First-principles data

With r2SCAN, we obtain for HfPtNiCu (space group Pmmm) an EPC constant λ of 0.400 and an average distance an electron travels between collisions at 300 K of 4.688 nm.
With r2SCAN, we obtain for Ta3Mo (space group Cmmm, orthorhombic) an EPC constant λ of 0.646 and an average distance an electron travels between collisions at 300 K of 5.133 nm.
With r2SCAN, we obtain for Ca3Ag2Zn (space group Cmmm) an EPC constant λ of 0.424 and an average distance an electron travels between collisions at 300 K of 7.494 nm.
Calculations on ScHfIrAg (space group F-43m, cubic) (in the unit cell of ScHfIrRh) with r2SCAN yield an EPC constant λ of 0.645 and an average distance an electron travels between collisions at 300 K of 3.265 nm.
With PBEsol, we obtain for TaW2Nb (space group C2/m, monoclinic) (in the unit cell of TaW2Mo) an EPC constant λ of 0.280 and an average distance an electron travels between collisions at 300 K of 15.62 nm.
With r2SCAN, we obtain for WPt2 (space group Cmcm, orthorhombic) an EPC constant λ of 0.366 and an average distance an electron travels between collisions at 300 K of 9.207 nm.
With PBEsol, we obtain for beta-lithium aluminide (space group Fd-3m, cubic) (+1.5% biaxial strain parallel to (110)) an EPC constant λ of 0.291 and an average distance an electron travels between collisions at 300 K of 11.59 nm.
With PBEsol, we obtain for V2NbSb (space group Ama2, orthorhombic) (remark: doubtful) an EPC constant λ of 0.330 and an average distance an electron travels between collisions at 300 K of 3.887 nm.
With PBEsol, we obtain for Ti3InC (space group Cmmm) (on the lattice of Ti3InN) an EPC constant λ of 0.271 and an average distance an electron travels between collisions at 300 K of 4.924 nm.
Calculations on MnP-type NiSi (space group Pnma) (+2.25% uniaxial strain along [010], other dimensions held) with PBEsol yield an EPC constant λ of 0.195 and an average distance an electron travels between collisions at 300 K of 15.97 nm.
Calculations on TiAuZn2 (space group F-43m, cubic) with r2SCAN yield an EPC constant λ of 0.550 and an average distance an electron travels between collisions at 300 K of 3.519 nm.
With PBEsol, we obtain for HfTaCN (space group Pmma) (on the lattice of HfZrCN) an EPC constant λ of 0.599 and an average distance an electron travels between collisions at 300 K of 4.727 nm.
With r2SCAN, we obtain for ZrNi4Zn (space group F-43m, cubic) an EPC constant λ of 0.236 and an average distance an electron travels between collisions at 300 K of 5.561 nm.
Calculations on TiP-type zirconium monoarsenide (+5.4% shear deformation between [11-20] and [0001]) with r2SCAN yield an EPC constant λ of 0.267 and an average distance an electron travels between collisions at 300 K of 7.081 nm.
Calculations on HfAg2In (space group Fm-3m, cubic) with r2SCAN (remark: doubtful: two programs disagree under PBEsol) yield an EPC constant λ of 0.380.
Calculations on Zr3TaN4 (space group Pmm2, orthorhombic) with r2SCAN yield an EPC constant λ of 0.521 and an average distance an electron travels between collisions at 300 K of 5.784 nm.
With PBEsol, we obtain for PdAl (space group Pm-3m, cubic) (in the unit cell of PdCu) an EPC constant λ of 0.358 and an average distance an electron travels between collisions at 300 K of 18.21 nm.
Calculations on CaZn2AlSi (space group Imm2, orthorhombic) with r2SCAN yield an EPC constant λ of 0.267 and an average distance an electron travels between collisions at 300 K of 17.67 nm.
Calculations on MgYAuCu (space group F-43m) with PBEsol (remark: doubtful: two programs disagree under PBEsol) yield an EPC constant λ of 0.705.
Calculations on WZn7 (space group Fm-3m, cubic) with r2SCAN yield an EPC constant λ of 0.261 and an average distance an electron travels between collisions at 300 K of 12.30 nm.
Calculations on Pt3In (space group Cmmm, orthorhombic) with PBEsol yield an EPC constant λ of 0.202 and an average distance an electron travels between collisions at 300 K of 12.01 nm.
With r2SCAN, we obtain for Ir7Ga (space group Fm-3m) an EPC constant λ of 0.430 and an average distance an electron travels between collisions at 300 K of 7.066 nm.
Calculations on Ni5ZnAl2 (space group Cmmm, orthorhombic) with r2SCAN yield an EPC constant λ of 0.101 and an average distance an electron travels between collisions at 300 K of 19.63 nm.
Calculations on PdNiIn2 (space group Fm-3m, cubic) with r2SCAN yield an EPC constant λ of 0.489 and an average distance an electron travels between collisions at 300 K of 10.08 nm.